First-principles data

[RPBE//rev-vdW-DF2] the reaction Al(N(CH3)2)2F* → Al(N(CH3)2)F* + N(CH3)2* on Al/Ru-terminated RuAl(110) (remark: this method puts whole depositions too far uphill): Δ_rE for separately adsorbed species = 0.37 eV
[r2SCAN+rVV10] amorphous phase of LaAlO3, reaction La-O + CH3OH → La-OCH3 + H-O of one molecule with one La-O bond, at one representative 2.33 Å La–O bond, attacked La coordinated by 7 O, leaving O by 1 Al and 2 La at 98° and 131° to that bond (remark: this method missed its lab check on reaction energies; a learned potential made the glass; other bonds change too; the search is unsure in glasses with a metal; the attacked bond doesn't fully break; includes a lasting rearrangement of the glass): product-state energy with the free molecule plus empty glass as the zero of energy (negative = more stable) = 1.11 eV
[r2SCAN+rVV10//rev-vdW-DF2] the reaction cyclo[C(CO)CHCHCHCH]* → cyclo[CCHCHCHCH]* + CO* on Ir(100) (remark: not checked against measurements): Δ_rE for separately adsorbed species = -0.61 eV
[r2SCAN+rVV10] otherwise clean Ge(001)-(2×1) surface, reaction PCl2* → PCl* + Cl* (decomposition of an adsorbed fragment; the group's Cl moves to a surface Ge atom that is two bonds from its site, and its P atom bonds to a surface Ge atom that is bonded to its site) at neighbouring atoms of two dimers in one row (Ge-PCl2 and Ge-Cl), in-plane supercell area 2.56 nm² (remark: not checked against measurements): energy of the products relative to the reactants = -0.58 eV
[RPBE//rev-vdW-DF2] Si2H6* → SiH3SiH2* + H* step on Ni/Si-terminated NiSi(111) carrying 1.3 preadsorbed N,N'-diisopropylacetamidinate (iPr-amd) ligands per nm², 1.54 nm² cell, iPr-amd: N,N'-diisopropylacetamidinate (remark: not checked against measurements; an adsorbed state may be short-lived): Δ_rE for separately adsorbed species = -0.61 eV
[r2SCAN+rVV10] amorphous SiO2 with 4.1 × 10¹⁴ OH groups/cm², reaction O-H* + O-Si(OH)3* → (O)2Si(OH)2* + H2O (condensation; following O-H* + SiCl4 → O-SiCl3* + HCl and then O-SiCl3* + H2O → O-SiCl2(OH)* + HCl and then O-SiCl2(OH)* + H2O → O-SiCl(OH)2* + HCl and then O-SiCl(OH)2* + H2O → O-Si(OH)3* + HCl; the grafted Si is bonded to one O of the surface), A_cell = 1.45 nm² (remark: not checked against measurements; one patch of a glass that a learned potential made): reaction energy to the separated products = 0.82 eV, reaction energy to the separated products, at the best site found = 0.60 eV, reaction energy to the bound products, pre-desorption = 0.27 eV, desorption energy of the gas-phase product = 0.54 eV
[r2SCAN+rVV10//rev-vdW-DF2] reaction N2H4* + F* → NH2NH* + HF* on Rh(111) precovered with 9.9 F per nm², slab cell with a surface area of 1.01 nm² (remark: not checked against measurements; an adsorbed state may be short-lived; the slab's lower magnetic state isn't used): Δ_rE for separately adsorbed species = -0.14 eV
[rev-vdW-DF2] elementary step HCOOH* → HCO* + OH* on the Ru(0001) surface precovered by acetylacetonate (2.5 per nm²), 1.59 nm² cell, acac: acetylacetonate (remark: not checked against measurements; an adsorbed state may be short-lived): Δ_rE for separately adsorbed species = -0.77 eV
[rev-vdW-DF2] the reaction tmeda* → CH3N(CH2)CH2CH2N(CH3)CH3* + H* on Al-terminated NiAl(100), tmeda: tetramethylethylenediamine (remark: not checked against measurements): Δ_rE for separately adsorbed species = -0.66 eV
[RPBE//rev-vdW-DF2] the reaction SiF(CH3)3* → SiF(CH3)2* + CH3* on Pt(111) (remark: not checked against measurements): Δ_rE for separately adsorbed species = -0.62 eV
[optB88-vdW//rev-vdW-DF2] reaction AlH(N(CH3)2)* → AlH* + N(CH3)2* on Al-terminated D023-ZrAl3(110) (remark: this method puts whole depositions too far uphill): Δ_rE for separately adsorbed species = -0.02 eV
[optB88-vdW//rev-vdW-DF2] reaction Hf(CH3O)(MeCp)2(CH3)(NH2)* → Hf(CH3O)(MeCp)2(CH3)* + NH2* on Hf/N-terminated HfN(100) (remark: this method puts whole depositions too far uphill): Δ_rE for separately adsorbed species = -0.43 eV
[rev-vdW-DF2] bond scission step CHCCHCC* → CCCHCC* + H* on the Al/Co-terminated (110) facet of CoAl at an initial coverage of 3.3 I* per nm², slab cell with a surface area of 0.91 nm² (remark: not checked against measurements): Δ_rE for separately adsorbed species = 0.17 eV
[rev-vdW-DF2] HfSi(210) surface reaction Hf(CH3)* → Hf(CH2)* + H* (Si-terminated slab, cell edges b < c < a) (remark: this method puts whole depositions too far uphill): Δ_rE for separately adsorbed species = 0.52 eV
[optB88-vdW//rev-vdW-DF2] reaction Al(C2H5)2(hfac)* → Al(C2H5)(hfac)* + C2H5* on Al/Cu-terminated η2-CuAl(001) (axes b < c < a), hfac: hexafluoroacetylacetonate (remark: this method puts whole depositions too far uphill): Δ_rE for separately adsorbed species = -0.70 eV
[HSE06-D3(BJ)//r2SCAN+rVV10] unpassivated GaSb(110) surface, etch step (*Br)(*Sb)GaBr2 → the surface without it + GaBr3(g) (GaBr3 leaving; once the site has reacted with 3 Br2), 1.58 nm² slab cell (remark: not checked against measurements): reaction energy to the separated products, at the best site found = 1.39 eV
[optB88-vdW//rev-vdW-DF2] the reaction Al(CH3CH(CH2)CH3)(Me-amd)* → Al(CH3CH(CH2)CH3)* + Me-amd* on Al-terminated Ni2Al3(10-11), Me-amd: N,N'-dimethylacetamidinate (remark: this method puts whole depositions too far uphill): Δ_rE for separately adsorbed species = 0.08 eV
[RPBE//r2SCAN+rVV10] β-Si3N4(0001) with 6.0 NH2 and 6.0 NH per nm², reaction N-H* + N-Ti(NMe2)3* → (N)2Ti(NMe2)2* + HNMe2 (later ligand exchange; following N-H* + Ti(NMe2)4 → N-Ti(NMe2)3* + HNMe2; the grafted Ti is bonded to one NH of the surface), 1.50 nm² cell (remark: not checked against measurements; may be largely strain): reaction energy to the separated products = -0.06 eV, reaction energy to the bound products, pre-desorption = 0.06 eV, desorption energy of the gas-phase product = -0.12 eV
[rev-vdW-DF2 on r2SCAN+rVV10 geometries] amorphous phase of Hf2Si2O5N2, reaction Si-O + NH3 → Si-NH2 + H-O of one molecule with one Si-O bond, one 1.61 Å Si–O bond chosen for a low transition state, attacked Si bonded to 3 O and 1 N, leaving O bonded to 1 Si and 1 Hf at 166° to the bond (remark: the same calculation in r2SCAN+rVV10 missed its lab check on reaction energies; a learned potential made the glass; other bonds change too; the search is unsure in glasses with a metal; the attacked bond doesn't fully break): product-state energy with the free molecule plus empty glass as the zero of energy (negative = more stable) = 0.41 eV
[r2SCAN+rVV10//rev-vdW-DF2] surface reaction SiH2I2* → SiH2I* + I* over IrSi(011), Si-terminated, axes b < a < c, with a preadsorbed Ir density of 19.1 per nm², slab cell with a surface area of 1.57 nm² (remark: not checked against measurements; it may split as it lands; the surface itself rearranges; an adsorbed state may be short-lived): Δ_rE for separately adsorbed species = -2.04 eV